HSE gives neutral Se_Mo in 2H-MoSe2 in P63/mmc, hexagonal (supercell of 24 atoms) (remark: doubtful) a computed widest gap near the Fermi level of 0.471 eV, a net spin moment of the cell of 0.500 μB and a largest spin moment on one atom of 0.178 μB. Measurements on undoped MoSe2 (P63/mmc) find a band gap of 1.06 eV (single crystal, indirect, photocurrent spectroscopy).
GGA-PBEsol gives neutral V_Al in AlLuO3 in R3c, rhombohedral (supercell of 40 atoms) a computed widest gap near the Fermi level of 5.165 eV and a computed gap between filled and empty levels of 0.000 eV.
r²SCAN+SOC gives the (11-20) surface of PdPtSbI in P3m1 (4.2 Å film) (remark: doubtful: it includes the strain energy of another functional's geometry) a surface energy of 0.31 J/m².
GGA-PBE gives the (100) surface of CoCu in C2/m (8.2 Å film) a mean distance to the nearest neighbour of 2.396 Å, a distance between the film's outermost nuclei of 6.280 Å and a shortest distance between two atoms of 2.319 Å.
HSE06@PBE predicts that neutral V_S (site 4 of 5) in Mo2S5Se3W2 in P3m1, trigonal (supercell of 36 atoms) has a computed widest gap near the Fermi level of 0.819 eV and a computed gap between filled and empty levels of 0.819 eV.
GGA-PBE predicts that neutral V_F (next to 6 Cs) in Cs3F4Rb in Pm-3m, cubic (supercell of 32 atoms) has a net spin moment of the cell of 0.965 μB and a largest spin moment on one atom of 0.014 μB.
LDA gives AsSn in I4/mmm, tetragonal a volume of 22.7 Å³ per atom.
PBE+D3(BJ) gives a sheet of NbSe2 in P63/mmc (1 layer) (remark: doubtful) a cleavage energy of 0.72 J/m².
PET-MAD-S 1.6 (machine-learned potential) predicts that a (11-20)-oriented surface of AgCl2Cu in P3m1, trigonal (7.9 Å slab) has a surface energy of 0.06 J/m².
GGA-PBEsol gives an ultrathin sheet of InSbTe3 (remark: doubtful) an electron affinity of 4.59 eV.
PBE0@PBE predicts that a (110)-oriented surface of zincblende GeSi (H-terminated 7.9 Å slab) has an electron affinity of 2.73 eV.
GGA-PBE predicts that a (001) slab of Co (roughly 12 Å in thickness, outermost Co sites occupied by Cu) has a density of states within about 0.2 eV of the Fermi level of 1.023 states/eV per atom, a spin polarisation near the Fermi level of -68.76 % and a largest spin moment on one atom of 1.758 μB.